Crystal	System	Functional	Remark	Stable charge state q for E_F anywhere in the In0.5Ga0.5As band gap [e]
interface-adjacent O vacancy in the Al2O3/In0.5Ga0.5As(001) heterostructure with a cation-terminated In0.5Ga0.5As surface	0.0 Å into the amorphous Al2O3 from interface 2, the lower cation-terminated (001) face of In0.5Ga0.5As against Al2O3, at a site bonded to 1 Al + 1 Ga + 1 In	TASK	one site in one model; shallow levels aren't counted; a lower structure may be missing	2